Compound; Symmetry; System; Method; Remark; Calculated energy gap [eV]; experiment
VFe3 intermetallic; Pm-3m; -; WC; doubtful; 0.00; -
chalcopyrite-type ZnSiP2; -; [110] axis strained by -3%, remaining dimensions unchanged; HSE12s; -; 1.90; unstrained ZnSiP2 (I-42d): band gap = 2.13 eV (77 K, pseudodirect or indirect, weak, E perpendicular to c, possibly defect-related, absorption)
InAl2As3 (indium aluminum arsenide); Imm2; (001) plane strained biaxially by -2.4%; hybrid DFT (HSE06); -; 1.87; -
Mg2ZnBN3; P63/mmc; -; TPSSh; -; 1.62; -